Calculated properties

| Crystal | Space group | Case | Functional | Remark | Result |
|---|---|---|---|---|---|
| P impurity at the Σ5 (310)[001] symmetric tilt grain boundary in face-centered cubic Cu | - | one solute atom per 0.81 nm² | PBEsol | only its sign in r2SCAN was checked against measurements | free-surface minus interface segregation energy per solute atom (Rice-Wang, negative = embrittling), with the solute at its as-cleaved surface site -0.51 eV |
| InGaZnO$_4$:Sb (R3m) at a doping concentration of 4.9×10²⁰ cm⁻³ (4% of Ga replaced) | - | crystal with Ga and Zn in separate layers, periodic array of neutral dopants, at the undoped r2SCAN lattice, no spin-orbit coupling | TASK on r2SCAN geometries | not checked against measurements | CB velocity ratio (doped/undoped, corrected for zone folding, at the E$_F$ expected for 1 e⁻ per dopant) 0.93; Bloch character of the unfolded conduction band at the filling level for one electron per dopant atom 85 %; projection of the conduction band onto Sb atoms at the Fermi energy for one electron per dopant atom 2.5 %; projection of the pristine host conduction band onto the atom the dopant replaces, at the Fermi energy assuming one electron per dopant 0.8 % |
| tetragonal ZrAl$_3$(1 0 3) surface | I4/mmm, tetragonal | outer planes as cut: Al/Zr/Al/Al at depths of 0.0/0.5/0.8/1.2 Å, axes: 4.0 × 4.0 × 17.3 Å | rev-vdW-DF2 | not checked against measurements | γ$_{surf}$ (at mid-range chemical potentials) 2.00 J/m2; γ$_{surf}$ (Al-poor limit) 2.03 J/m2; γ$_{surf}$ (Al-rich limit) 1.96 J/m2 |
| cubic RuAl | Pm-3m, cubic | free-standing (110) nanofilm (thickness 1.48 nm), 7 atomic layers | r2SCAN | magnetic here, unlike the bulk, perhaps spuriously; functionals differ widely on its moments | density of states at the Fermi level 0.747 states/(eV atom) |
| amorphous SiO$_2$ surface bearing 4.1 OH groups per nm² | - | reaction O-H* + Hf(NEtMe)4 → O-Hf(NEtMe)3* + HNEtMe (Hf(NEtMe)4 = tetrakis(ethylmethylamido)hafnium) at a full inhibitor layer of butylphosphonic acid (bound by BuPO3H2 + OH* → PC4H10O3* + H2O; 3.4 per nm²), less one molecule per cell,, 1.45 nm² cell, gas at 10 Pa | transition-state theory on optB88-vdW//r2SCAN+rVV10 | not checked against measurements; an unconfirmed saddle; one patch of a glass that a learned potential made; the slab has a lower form; with estimated vibrations | log10 of the rate constant from the adsorbed state in s⁻¹ at 250 °C 4.7 |
| wurtzite AlN | - | Al-on-N antisite defect, charge -2 | r2SCAN | such values missed their lab check, which had only other elements | initial-state Al 2p core-level shift ΔE$_B$ with respect to the perfect crystal for the atom at 0.0 Å from the defect centre -5.50 eV; Al 2p binding-energy shift from the defect-free crystal in the initial-state approximation (average of 3 atoms 2.2 Å from the defect center) -1.77 eV; initial-state Al 2p core-level shift ΔE$_B$ with respect to the perfect crystal for the atom at 2.3 Å from the defect centre -1.40 eV; initial-state Al 2p core-level shift ΔE$_B$ with respect to the perfect crystal for the atom at 2.8 Å from the defect centre -0.48 eV |
| an O vacancy near the interface of nitrided SiO2 on Si(001) | - | 1.1 Å into the Si from interface 1, total charge 0, reaction: Si-Si + H2 → Si-H + H-Si | r2SCAN | one path at one site in one model; not checked against measurements | ΔE$_{IS}$ vs. neutral site + H$_2$(g) 0.55 eV; ΔE$_{TS}$ vs. neutral site + H$_2$(g) 2.36 eV; final-state energy relative to the isolated neutral site and gas-phase H$_2$ 0.75 eV |
| pseudomorphic Zr on bare MgO(100) | - | - | r2SCAN+rVV10 | - | ε$_∥$ relative to fcc (100) at the same atomic volume (+ tensile, − compressive) -7.4 % |
| Si(100) (2×1) surface with two H per dimer, one on each dimer atom | - | reaction Si-H* + HfCp(NMe2)3 → Si-Hf(C5H5)(NMe2)2* + HNMe2 (ligand exchange on a hydrogen-ended surface), 1.18 nm² cell | transition-state theory on r2SCAN+rVV10 | not checked against measurements | log k (base 10, s⁻¹) referenced to the adsorbed state, T = 100 °C 5.0; log k (base 10, s⁻¹) referenced to the adsorbed state, T = 200 °C 6.6; log k (base 10, s⁻¹) referenced to the adsorbed state, T = 300 °C 7.6; log k (base 10, s⁻¹) referenced to the adsorbed state, T = 400 °C 8.3 |
| a free-standing (101) film of 6 cation layers cut from polar orthorhombic (Pca21) ZrO2 | - | polar axis c, 1×2 cell, with 1 × (O²⁻ added on the positive face and O²⁻ taken off on the negative face) per 74 Å² cell | r2SCAN+rVV10 | not checked against measurements | effective coordination number in cation layer 1, counted from the positively polarized surface 5.2; effective coordination number in cation layer 2, counted from the positively polarized surface 6.8; effective coordination number in cation layer 3, counted from the positively polarized surface 6.7; effective coordination number in cation layer 4, counted from the positively polarized surface 6.7; effective coordination number in cation layer 5, counted from the positively polarized surface 6.2; effective coordination number in cation layer 6, counted from the positively polarized surface 5.0 |
| amorphous mixed oxide of indium, gallium and zinc in the atomic proportions 2:1:1 | - | O atom (bonded to 3 In and 1 Ga; 3.70 Å from the defect) at an O vacancy (charge 0; the missing O was bonded to 3 In and 1 Zn; nearest metals Zn at 1.8 Å, In at 1.9 Å, In at 2.1 Å, In at 2.2 Å and In at 3.6 Å) | r2SCAN | such values missed their lab check; a learned potential made the glass; includes a lasting rearrangement of the glass | ¹⁷O C_Q -1.64 MHz; asymmetry η$_Q$ of the quadrupole coupling tensor 0.51 |
| fluorinated wurtzite ZnO(10-10), with 11.9 F per nm² | - | band of the antisymmetric Zn-O stretch of O bonded to four Zn (mixed with the skeletal bend at Zn bonded to two F and two O; skeletal bend at Zn bonded to F and three O; 8 modes per cell), 1.3 nm² cell | r2SCAN+rVV10 | not checked against measurements | IR intensity per cell from the dynamic dipole normal to the surface 100 km/mol |
| substitutional Ga on an Hf site near the amorphous HfO$_2$/amorphous InGaZn$_4$O$_7$ interface | - | 0.7 Å into the amorphous HfO2 from interface 1, at a site bonded to 5 O | r2SCAN | one site in one model; a metastable level in HSE06; the glass itself may hold the carrier; the same calculation in HSE06 missed its lab check | (+1/0) charge transition level above the VBM of amorphous InGaZn$_4$O$_7$ 0.35 eV; (0/-1) charge transition level above the VBM of amorphous InGaZn$_4$O$_7$ 0.30 eV |
| gas-phase reaction Ta(NMe2)5 + SiH4 → TaH(NMe2)4 + SiH3(NMe2) | - | - | ωB97M(2)//PBE0-D3(BJ) | not checked against measurements | enthalpy change of the reaction at 298 K 25.8 kJ mol⁻¹ |
| dissociation of adsorbed CH$_3$F into adsorbed CH$_3$ and adsorbed F on the Si-terminated (021) surface of C49-TiSi$_2$ (indexed with a < c < b) | - | - | optB88-vdW//rev-vdW-DF2 | the same calculation in rev-vdW-DF2 missed its lab check | forward activation barrier from the adsorbed reactant 0.82 eV; apparent activation energy relative to the gas-phase reactant 0.58 eV |
| amorphous phase of InGaZnO$_4$ (270 K/ps quench) | - | O atom (bonded to 1 In and 2 Ga; to 2 Ga without the defect; 2.81 Å from the defect) at an O vacancy holding one H (charge +1; as H on metal; the missing O was bonded to 1 In and 2 Ga; nearest metals Ga at 1.8 Å, Ga at 2.0 Å, In at 2.5 Å, In at 3.2 Å and Zn at 3.2 Å) | r2SCAN | such values missed their lab check; a learned potential made the glass; includes a lasting rearrangement of the glass | ¹⁷O C_Q 5.33 MHz; asymmetry η$_Q$ of the quadrupole coupling tensor 0.73 |
| Nb | Im-3m | free-standing 2.99 nm thick (100) film, 18 atomic layers | r2SCAN | - | optimized spacing between layers 1 and 2, counted from the top surface 1.449 Å; optimized spacing between layers 2 and 3, counted from the top surface 1.652 Å; optimized spacing between layers 3 and 4, counted from the top surface 1.712 Å |
| gas-phase ligand exchange Cu(acac)2 + SiH3N(CH3)2 → Cu(N(CH3)2)(acac) + SiH3OC(CH3)(CHC(CH3)(O)) | - | acac: acetylacetonate | ωB97M-V//ωB97X-D3(BJ) | - | transmission coefficient κ (Eckart tunneling, highest TS, 100 °C) 1; transmission coefficient κ (Eckart tunneling, highest TS, 200 °C) 1; transmission coefficient κ (Eckart tunneling, highest TS, 300 °C) 1; transmission coefficient κ (Eckart tunneling, highest TS, 400 °C) 1 |
| the gas-phase dissociative electron attachment e⁻ + InMe(OSiMe3) → InMe⁻ + OSiMe3 | - | - | r2SCAN-D4//ωB97X-D3(BJ) | not checked against measurements | thermodynamic energy threshold E$_{thr}$ at 0 K 2.42 eV |
| clean Ru(0001) surface | - | N atom (in C4H12N2Si; bonded to 2 C and Si, and to Ru of the surface) of reacted SiH2(NMe2)2 (split into C4H13N2Si (on Ru) and H (on Ru)), coverage 0.99 per nm² | r2SCAN ΔSCF on r2SCAN+rVV10 geometries | its lab check passed, but had no case like this; other products may be lower | N 1s core-level binding energy (CLBE, Fermi-level reference, aligned to one measured peak) 398.87 eV |
| CHCHCH adsorbed at the Si-terminated (011) face of MnP-structured RhSi, with axes b < a < c | - | - | rev-vdW-DF2 | - | shortest C–Si bond length between adsorbate and surface 1.85 Å; shortest C–Rh bond length between adsorbate and surface 2.24 Å; longest C–H bond in the adsorbed species 1.10 Å; longest intra-adsorbate C-C bond length 1.46 Å |
| amorphous mixed oxide of indium, gallium and zinc in the atomic proportions 1:2:1 | - | O atom (bonded to 2 Ga and 1 Zn; 3.11 Å from the defect) at an O vacancy holding two H (charge +2; as one H on metal and a hydroxyl; the missing O was bonded to 1 Ga and 3 Zn; nearest metals Zn at 1.8 Å, Zn at 1.9 Å, Zn at 2.1 Å, Ga at 2.4 Å and In at 3.4 Å) | HSE06 on r2SCAN geometries | such values missed their lab check; a learned potential made the glass | ¹⁷O C_Q -5.52 MHz |
| phosphorus–selenium neutral-atom pair in isolation | - | lowest electronic state found, relative to the separate atoms | scalar-relativistic LDA | not checked against measurements | two-body interaction energy at 1.1 Å separation 56.50 eV; two-body interaction energy at 1.2 Å separation 35.26 eV; two-body interaction energy at 1.3 Å separation 20.58 eV; two-body interaction energy at 1.4 Å separation 10.65 eV; two-body interaction energy at 1.5 Å separation 4.116 eV; two-body interaction energy at 1.6 Å separation -0.060 eV |
| Ni(PF$_3$)$_2$(a) → Ni(PF$_3$)(a) + PF$_3$(a), NiSi(111), Ni/Si termination | - | - | r2SCAN+rVV10//rev-vdW-DF2 | this method puts whole depositions too far uphill | reaction energy relative to isolated adsorbed species, without coadsorbate interactions -0.45 eV |
| gas-phase reaction ReCp(CO)2(PEt3) → ReCp(CO)(PEt3) + CO | - | - | ωB97M-V//PBE0-D3(BJ) | not checked against measurements | enthalpy of bond dissociation at 298 K 279.5 kJ mol⁻¹; Gibbs free energy of reaction at 298 K and 1 bar 233 kJ mol⁻¹; Gibbs free energy of reaction at 500 K and 1 bar 200 kJ mol⁻¹; Gibbs free energy of reaction at 700 K and 1 bar 166 kJ mol⁻¹ |
| diamond-cubic Ge | - | substitutional Ag dopant, net spin 1 μB at charge 0 and 2 μB at charge -1 | r2SCAN | the spin is unsure; depends on the cell's size; such energies were too low in their lab check | vertical luminescence energy for conduction-band electron capture, initial defect charge 0 0.23 eV; vertical excitation energy from the defect level to the CBM, initial charge state -1 0.29 eV; vertical photoluminescence energy for hole capture at charge -1 0.16 eV; E$_{opt}$ (vertical), hole photoionization to the valence band from charge 0 0.22 eV |
| gas-phase reaction Pt(CH3)3Cp → Pt(CH3)3 + Cp | - | - | r2SCAN+rVV10//PBE0-D3(BJ) | not checked against measurements | molar reaction enthalpy at 298 K 287.2 kJ mol⁻¹ |
| copper–rhenium neutral-atom pair in isolation | - | lowest electronic state found | scalar-relativistic r2SCAN | - | energy of the second-lowest electron configuration found relative to the lowest at r = 1.2 Å 0.08 eV; energy of the second-lowest electron configuration found relative to the lowest at r = 1.3 Å 0.40 eV; energy of the second-lowest electron configuration found relative to the lowest at r = 1.4 Å 0.32 eV; energy of the second-lowest electron configuration found relative to the lowest at r = 1.5 Å 0.05 eV; energy of the second-lowest electron configuration found relative to the lowest at r = 1.6 Å 0.20 eV; energy of the second-lowest electron configuration found relative to the lowest at r = 1.8 Å 0.17 eV |
| w-AlN:Sc with Sc at 50% of cation sites, filling adjacent (0001) cation layers successively | - | stress-free, Al24Sc24N48 cell, single domain | PBEsol | - | elastic constant C$_{11}$ 269 GPa; elastic constant C$_{12}$ 120 GPa; elastic constant C$_{13}$ 132 GPa; elastic constant C$_{33}$ 199 GPa; elastic constant C$_{44}$ 67 GPa |
| oP10-CrB$_4$ | - | r2SCAN structure, axes c < a < b | PBEsol | - | average Fermi velocity 4.41 ×10⁵ m/s |
| 2H-MoSe2 | P63/mmc | Ge on Se's site | r2SCAN+rVV10 with HSE06 band edges | - | double acceptor level (-/2-) above E$_v$ 1.06 eV; double acceptor level (-/2-) below E$_c$ 0.33 eV |
| amorphous mixed oxide of indium, gallium and zinc in the atomic proportions 3:1:2 | - | O atom (bonded to 3 In; 3.38 Å from the defect) at interstitial H (charge +1; as a hydroxyl; nearest metals Ga at 2.4 Å, In at 2.6 Å, In at 2.6 Å, Zn at 2.7 Å and In at 2.8 Å) | LAK on r2SCAN geometries | such values missed their lab check; a learned potential made the glass | ¹⁷O C_Q 5.32 MHz |